First-principles data

At the DD-r²SCAN level, N on O's site next to a vacancy of O in monoclinic HfO2 (space group P21/c) (on the O site with 3 Hf neighbours at a mean 2.08 Å and the O site with 3 Hf neighbours at a mean 2.08 Å, net spin 1 μB at charge +2 and 0 μB at charge +1, in a metastable form at charge +1) (remark: one charge is never the lowest (negative U); the host also self-traps holes; from an extrapolated curve; such barriers missed their lab check, and real ones can be far lower) shows a classical hole-capture energy barrier from the crossing of the configuration-coordinate curves, initial charge +1 of 0.30 eV.